Computed values

When orthorhombic YMgScSe<sub>4</sub>(001) (space group #74) (top layer half a plane of Mg, then Sc<sub>2</sub>Se<sub>4</sub>, from the bulk band edges) is calculated with r²SCAN+rVV10, the conduction band minimum below the vacuum level is 4.47 eV.
When the (001) surface of Na2Ni(SO4)2·4H2O (space group P21/c) (ending in O over H, from the bulk band edges) is calculated with r²SCAN+U, the conduction band minimum below the vacuum level is 2.47 eV.
We ran r²SCAN+U+rVV10 on triclinic RbTiBr<sub>3</sub>(001) (space group #2) (top layer RbBr, then 2 Br, from the bulk band edges) and found that its conduction band minimum below the vacuum level is 2.00 eV.
When triclinic Ba<sub>8</sub>Al<sub>10</sub>O<sub>5</sub>(BO<sub>3</sub>)<sub>12</sub>(010) (space group #2) (top layer half a plane of Ba<sub>2</sub>O<sub>2</sub>, then half a plane of Ba<sub>2</sub>O<sub>2</sub> and B, from the bulk band edges) is calculated with HSE06, the conduction band minimum below the vacuum level is -0.64 eV.
We ran r²SCAN+rVV10 on monoclinic C<sub>6</sub>H<sub>2</sub>Cl<sub>3</sub>OTl(001) (space group #15) (top layer H, then Cl, from the bulk band edges) and found that its conduction band minimum below the vacuum level is 2.44 eV.
When hexagonal BaNbO<sub>3</sub>(10-10) (space group #194) (top layer half a plane of Ba<sub>2</sub>O<sub>2</sub>, then 2 O, from the bulk band edges) is calculated with HSE06 (remark: The ionisation energy lies outside the usual range, so it may be wrong), the conduction band minimum below the vacuum level is 1.09 eV.
We ran HSE06 on the (001) surface of ZrS (space group I41md) (ending in Zr over S, from the bulk band edges) and found that its conduction band minimum below the vacuum level is 4.29 eV.
We ran r²SCAN on orthorhombic Hg(OH)F(010) (space group #19) (top layer OF, then Hg<sub>2</sub>H<sub>2</sub>, from the bulk band edges) and found that its conduction band minimum below the vacuum level is 5.25 eV.
We ran HSE06 on monoclinic Zn<sub>2</sub>Ti<sub>3</sub>O<sub>8</sub>(110) (space group #12) (top layer O, then O and Zn, from the bulk band edges) and found that its conduction band minimum below the vacuum level is 3.73 eV.
We ran r²SCAN on stillwellite-type BaBPO<sub>5</sub>(10-10) (top layer half a plane of O, then half a plane of O and BaP, from the bulk band edges) and found that its conduction band minimum below the vacuum level is 0.77 eV.
When the (001) surface of RbGd2CuS4 (space group Cmcm) (ending in RbCuS over S, from the bulk band edges) is calculated with r²SCAN, the conduction band minimum below the vacuum level is 2.81 eV.
When tetragonal NbVO<sub>5</sub>(102) (space group #129) (top layer O (out of VO<sub>3</sub>), then O, half a plane of O, Nb, VO<sub>3</sub>, O, VO<sub>2</sub> (out of VO<sub>3</sub>) and Nb, from the bulk band edges) is calculated with r²SCAN, the conduction band minimum below the vacuum level is 6.76 eV.